DFT results

compound; space group; case; method; remark; result; measured
Nb3Se4; P6_3/m; Te incorporated on the Se sublattice (6-fold site), 1 in 24; r²SCAN+SOC; -; DOS within ~0.4 eV of E_F 0.425 states/eV per atom; -
V4Cr; R-3m; -; SevenNet-0 (machine-learned potential); -; lowest optical-branch frequency at the BZ center (negative for an imaginary mode) 122.7 cm^-1; -
CuInSe2; I-42m; -; r2SCAN; -; compression modulus 24 GPa; CuInSe2 (chalcopyrite, I-42d): bulk modulus 62 GPa
La2SnGe2; P4/mbm; neutral Sn vacancy, 30-atom cell; HSE06; -; DOS within ~0.4 eV of E_F 0.348 states/eV per atom; -
Ru4NiSi5; C2/m; (100) surface, 5.9 Å film; PET-OMat-S (machine-learned potential); -; surface energy γ 1.49 J m-2; -
TiCo6Al; P4/mmm; neutral Co vacancy (next to 8 Co and 4 Ti), 32-atom cell; PBEsol+DMFT; -; "long-time d-shell moment in the paramagnet (maximum over sites) 0.606 μ_B; largest instantaneous d-shell magnetic moment 1.607 μ_B"; -
Ga2Cr2Se3S3; Cm; -; optB88-vdW; -; largest single-site spin moment (m_max) 2.915 μ_B; -
AlZn3Pt4La2; P-4m2; neutral La-on-Pt antisite defect (site 2 of 3), 30-atom cell; r²SCAN-L; -; DOS within ~0.4 eV of E_F 0.634 states/eV per atom; -
(110) IrPbNaH6 surface; F-43m; 5.2 Å film; r2SCAN; -; VBM depth below vacuum 5.02 eV; -
(11-20) CoFe4Mn surface; P3m1; 3.6 Å film; PBEsol+DMFT; doubtful: the cells may differ in a second way, such as a distortion that only some of them made, so their differences needn't come from the stated change; long-time d-shell moment in the paramagnet (maximum over sites) 1.776 μ_B; -
Al6PAs5; P-4m2; neutral Al vacancy defect (site 3 of 3), 48-atom cell, from the pure elements; r2SCAN; doubtful: the cell, or its vacuum, may be too small for this result; defect formation enthalpy ΔH_f 3.96 eV; -
(11-20) GaAu surface; P6_3/mmc; 7.7 Å film; HSE06; -; DOS within ~0.2 eV of E_F 0.295 states/eV per atom; -
AlW; -; (001)-cut slab, about 12 Å thick ({100} on the underlying cubic axes); mTASK; -; calculated band gap 0.00 eV; -
(101) Ni2PdPtFe2 surface; P4/mmm; 5.1 Å film; HSE06; -; workfunction 4.32 eV; -
(001) Ga2ZnSr surface; Cmcm; 10.1 Å film; r2SCAN; -; surface energy γ 0.95 J m-2; -
Nb2Ti2CN3; C2/m; -; PBEsol; -; compression modulus 296 GPa; -
Al6Ni2CoRu3; Amm2; Pd incorporated on the Ru sublattice (next to 8 Al, 2 Co, 1 Ni and 3 Ru), 1 in 6; WC; doubtful: it includes the strain energy of another functional's geometry; substitution energy -0.50 eV; -
KRhSe2; R3m; (11-20) surface, 5.7 Å film; mBEEF; -; EA 3.62 eV; -
tolovkite (IrSbS); -; P incorporated on the S sublattice, 1 in 8; HSE06; doubtful: it includes the strain energy of another functional's geometry; substitution energy 0.93 eV; -
ZrCo2Si2; I4/mmm; W incorporated on the Zr sublattice, 1 in 5; PBEsol; -; substitution energy 3.24 eV; -
(10-10) PtPdSb2 surface; P-3m1; 14.3 Å film; v2-sregTM; -; DOS within ~0.2 eV of E_F 0.401 states/eV per atom; -
(110) SnRu5Ti4 surface; P4/mmm; 4.3 Å film; HSE06; -; workfunction 4.50 eV; -
Sn6In2Cd; Immm; -; SevenNet-0 (machine-learned potential); -; "highest Γ-point phonon frequency of the simulation cell 84.87 cm^-1; excess enthalpy over a mechanical mixture of I4/mmm CdIn8 and I4/mmm CdSn8 -8.673 meV/atom"; -
In3AlSc8Se4; R-3m; -; SevenNet-l3i5 (machine-learned potential); doubtful: the cell and its end members may not have kept one structure; excess enthalpy over a mechanical mixture of R-3m Sc2InSe and R-3m Sc2AlSe -0.952 meV/atom; -